Simulation summary

Compound & Symmetry & Method & Density ρ [g/cc] & Energy above the convex hull of competing phases [meV/atom] & Energy of cohesion [eV per atom] \\
\hline
AgK4S2Te & #5 & DFT-r2SCAN & 2.65 & 34 & 2.82 \\